Simulation summary

Crystal	Case	Functional	Remark	Shortest bond from adsorbate O to surface Hf [Å]	Shortest hydrogen bond (O-H···F, from the adsorbate's H to the acceptor) [Å]	Largest change in C-O bond length on adsorption [Å]	Largest change in O-H bond length on adsorption [Å]	Largest change in C-H bond length on adsorption [Å]
EtOH adsorbed on fluorinated monoclinic HfO2(-111), with 18.3 F per nm²	coverage 0.76 × 10¹⁴ cm⁻², molecular state	r2SCAN+rVV10	the surface is metastable, as it has a lower form; a bond of the surface opens	2.23	1.62	0.044	0.021	-0.013